SiCF8 (P-43m) by rev-vdW-DF2 => formation energy -2.54 eV/atom
ReGaSi (I4mm) by r²SCAN => formation energy -0.27 eV/atom
rock-salt NaF (Fm-3m) by r²SCAN => formation energy -2.95 eV/atom [experiment: formation enthalpy -576.5 kJ/mol (rocksalt, 298 K)]
perovskite calcium titanium trioxide (#62) by r2SCANh => formation energy -3.47 eV/atom [experiment: formation enthalpy -1660 kJ/mol (298 K)]
ZnNi17O18(SeO3)2 (R-3m) by r2SCAN+U => formation energy -1.15 eV/atom
Be2TeSe (I-42d) by HSE => formation energy -0.69 eV/atom
RhIr4 (#166) by r²SCAN => formation energy -0.01 eV/atom
Ti4N3Cl2 (#164) by vdW-DF3-opt2 => formation energy -1.88 eV/atom
Bi2Ge4Se7 (#166) by r2SCAN+D4 => formation energy -0.27 eV/atom
pentaniobium trisilicide (#140) by r²SCAN => formation energy -0.69 eV/atom [experiment: formation enthalpy -116 kcal/mol, or -0.6288 eV/atom (298 K)]
Li5Ti4Nb5SiO25 (#1) by r²SCAN => formation energy -2.90 eV/atom
Sc3ReN4 (#221) by GGA-PBEsol => formation energy -1.45 eV/atom
ordered Ge0.9Si0.1 (#160) by r²SCAN => formation energy 0.00 eV/atom
sodium aurate (#63) by r²SCAN => formation energy -0.85 eV/atom
elemental cadmium (#225) by r²SCAN => formation energy 0.02 eV/atom [experiment: Cd (α): formation enthalpy -0.14 kcal/mol (298 K, relative to γ-Cd)]
MnGa2S4 (I-4) by HSE => formation energy -0.93 eV/atom
Bi4Pt4O13 (#216) by r²SCAN => formation energy -0.90 eV/atom
scandium orthoniobate (#109) by HSE => formation energy -3.18 eV/atom
trimagnesium diantimonide (#198) by r2SCAN+rVV10 => formation energy -0.43 eV/atom [experiment: Mg3Sb2 (P-3m1): formation enthalpy -68 kcal/mol]
PbLa2MnS5 (#140) by r²SCAN => formation energy -1.70 eV/atom
BaCr2VO6 (#63) by r2SCAN+U => formation energy -2.61 eV/atom
Mn3FeRh6 (#8) by r²SCAN => formation energy -0.24 eV/atom
Mg12Se2S21 (#143) by GGA-PBEsol => formation energy -0.97 eV/atom
Zn2CoMn9N12 (#69) by r²SCAN => formation energy -0.40 eV/atom
Te3Se3 (Cm) by r2SCAN+rVV10 => formation energy 0.12 eV/atom
FeCoAs2 (#31) by r²SCAN => formation energy -0.13 eV/atom
BaNd2MnSeS4 (#12) by r²SCAN => formation energy -2.09 eV/atom
KCuHfTeSe2 (#63) by r2SCAN+rVV10 => formation energy -1.14 eV/atom
LiNbO3-type magnesium metagermanate by r2SCAN+U => formation energy -2.36 eV/atom [experiment: MgGeO3 (phase not stated): formation enthalpy -1208.3 kJ/mol (298 K)]
Sr2AgInAsPH2 (#53) by r²SCAN => formation energy -0.68 eV/atom
LiCuO2 (R-3m) by HSE => formation energy -1.06 eV/atom
PrNi12B6 (#36) by r²SCAN => formation energy -0.40 eV/atom